PaAs2 (space group P4/nmm) was studied in r2SCAN, where its electric field gradient V_zz at the As site equals -21.08 10²¹ V/m², its EFG asymmetry parameter η at As equals 0.00, its ν_NQR(⁷⁵As) equals 79.2 MHz and its ⁷⁵As quadrupole coupling constant equals 158.5 MHz. rhombohedral arsenic was studied in r2SCAN, where its electric field gradient V_zz at the As site equals -6.42 10²¹ V/m², its EFG asymmetry parameter η at As equals 0.00, its ν_NQR(⁷⁵As) equals 24.1 MHz and its ⁷⁵As quadrupole coupling constant equals 48.3 MHz. Within r2SCAN, TiP-type HfAs is found to have an electric field gradient V_zz at the As site of 2.56 10²¹ V/m², an EFG asymmetry parameter η at As of 0.00, a ν_NQR(⁷⁵As) of 9.60 MHz and a ⁷⁵As quadrupole coupling constant of 19.2 MHz.